DFT results

compound  space group  theory  remark  B0 [GPa]  experimental value
hexagonal ordered Sn0.5Ge0.5  No. 194  DFT-r2SCAN  -  57  -
tetragonal RhPtAl2  No. 123  SevenNet-0 (machine-learned potential)  doubtful: it relaxed to a cell whose proportions differ from the given one's by over 8%  207  -
perovskite rubidium manganese fluoride  No. 221  DFT-r2SCAN  -  72  bulk modulus 67.5 GPa (perovskite, 300 K, adiabatic, ultrasonic pulse)
CuAu-ordered Ga0.5Al0.5As  -  PET-OMAD-S (machine-learned potential)  -  65  -
trigonal Ti2AlN3  No. 164  DFT-PBE  -  264  -
Ga13Ge2  R-3m  PET-OMAD-S (machine-learned potential)  -  43  -
wurtzite indium antimonide  -  DFT-PBE  -  37  InSb (zincblende, F-43m): bulk modulus 47.4 GPa
tetragonal In6P5As  No. 115  GFN1-xTB (tight binding)  -  65  -